At the r2SCAN+U level, MnMoO4 [I41/a] shows a formation energy of -2.0 eV per atom. Measurements on MnMoO4 (C2/m) find a formation enthalpy of -284.8 kcal/mol (298 K, solution calorimetry).
According to r2SCAN+rVV10, AuInSiSe4 [C2/c, no. 15] has a formation energy of -0.4 eV per atom.
According to r2SCAN, TaV2B6 [P6/mmm, no. 191] has a formation energy of -0.7 eV per atom.
At the r2SCAN level, Ba2BC2N2(CN) [Cm, no. 8] shows a formation energy of -0.4 eV per atom.
According to r2SCAN, Cu3ScSe3 [R-3, no. 148] has a formation energy of -0.8 eV per atom.
At the r2SCAN level, KLuP2S6 [P21, no. 4] shows a formation energy of -1.1 eV per atom.
According to r2SCAN, Ca3CoNi7Cu [Cm, no. 8] has a formation energy of -0.1 eV per atom.
According to r2SCAN, Li7SiF3 [P4/mmm, no. 123] has a formation energy of -1.6 eV per atom.
At the PBE level, Ta2Nb2B3C [Cmcm] shows a formation energy of -0.7 eV per atom.
At the PBE level, CrSiS3 [Cmce, no. 64] shows a formation energy of -0.6 eV per atom.
According to r2SCAN+rVV10, Np2Se4S [P42/nmc, no. 137] has a formation energy of -1.5 eV per atom.
According to r2SCAN+rVV10, NaNbV2O8 [Pmn21] has a formation energy of -2.6 eV per atom.
According to r2SCAN, Cs2AgHgF6 [P42/mnm] has a formation energy of -2.1 eV per atom.
At the r2SCAN level, CaBe2TeO6 [R-3, no. 148] shows a formation energy of -2.3 eV per atom.
At the r2SCAN level, LiCr2Be3 [P63/mmc] shows a formation energy of 0.1 eV per atom.
According to r2SCAN, ThZr2O6 [P-31m, no. 162] has a formation energy of -3.8 eV per atom.
According to PBE, Mg2Sb4Te5 [R-3m, no. 166] has a formation energy of -0.3 eV per atom.
According to r2SCAN, Fe2(NH3)2N3H3 [R32, no. 155] has a formation energy of -0.2 eV per atom.
At the r2SCAN level, Ta9C3H8 [P3m1, no. 156] shows a formation energy of -0.3 eV per atom.
According to PBE, NiMn2O5 [P-1] has a formation energy of -1.4 eV per atom.
At the r2SCAN level, CsKTe [Pbca] shows a formation energy of -1.2 eV per atom.
According to r2SCAN, KEu2Mg4Ge4 [Immm, no. 71] has a formation energy of -0.5 eV per atom.
At the r2SCAN level, Li2Ba2Cd15 [R-3m, no. 166] shows a formation energy of -0.2 eV per atom.
At the r2SCAN+rVV10 level, Tl2Cd3Se4 [Ibam, no. 72] shows a formation energy of -0.6 eV per atom.
According to r2SCAN+rVV10, Mg(ClO4)2·2H2O [C2/m, no. 12] has a formation energy of -0.8 eV per atom. In experiments on Mg(ClO4)2·2H2O (C2/m), the formation enthalpy is -291.3 kcal/mol for Mg(ClO4)2(H2O)2 (298 K).
At the r2SCAN level, Rb2SiTe2S [C2/m] shows a formation energy of -1.0 eV per atom.
According to HSE06, Rb2O3(ClO4) [Amm2, no. 38] has a formation energy of -0.6 eV per atom.
At the r2SCAN+rVV10 level, Sr3GaP3 [Cmce, no. 64] shows a formation energy of -1.2 eV per atom.
According to r2SCAN, GdMg3Ir5B [P2/m, no. 10] has a formation energy of -0.5 eV per atom.
At the r2SCAN level, NaCl-type yttrium(III) phosphide shows a formation energy of -1.9 eV per atom. When it is measured, the formation enthalpy is -73.7 kcal/mol (NaCl type).
According to r2SCAN+U, Mn2TiO4(OH)2 [C2/m, no. 12] has a formation energy of -2.1 eV per atom.
At the PBEsol level, YAgS2 [R-3m, no. 166] shows a formation energy of -1.3 eV per atom.